When La replacing Sr (14-fold site) in Al<sub>6</sub>Sr<sub>5</sub> [P-6m2, hexagonal] (substitution level 1/20) is calculated with OFR2 (remark: doubtful: it includes the strain energy of another functional's geometry), the substitutional energy is -0.59 eV.

When Ir replacing Zr in ZrS (zirconium monosulfide) [P4/nmm, tetragonal] (substitution level 1/16) is calculated with HSE (remark: doubtful: the cells may differ in a second way, such as a distortion that only some of them made, so their differences needn't come from the stated change), the substitutional energy is 1.78 eV.

When Zr substituting for Ti in Ti3AlC [Pm-3m] (1 in 24) is calculated with r2SCAN+D3(BJ)-ATM+SOC, the substitutional energy is 0.45 eV.

We ran SevenNet-0 (machine-learned potential) on Co substituting for Cu in Ag2CuAlSe4 [I-4] (1 in 4) and found that its substitutional energy is 0.01 eV.

We ran PET-OMat-S (machine-learned potential) on Au replacing Pt in pyrite-type platinum dinitride (substitution level 1/8) and found that its substitutional energy is 2.32 eV.

We ran GGA-PBEsol on Bi replacing Ta in GdTaO<sub>4</sub> (gadolinium orthotantalate) [P2/c, monoclinic] (substitution level 1/4) and found that its substitutional energy is 7.62 eV.

We ran r²SCAN on Al replacing Sn in Ag<sub>3</sub>La<sub>4</sub>Sn [I4/mmm, tetragonal] (substitution level 1/4) and found that its substitutional energy is 1.07 eV.

When W replacing Y in YB<sub>6</sub> (yttrium hexaboride) [Pm-3m, cubic] (substitution level 1/4) is calculated with r²SCAN, the substitutional energy is 6.09 eV.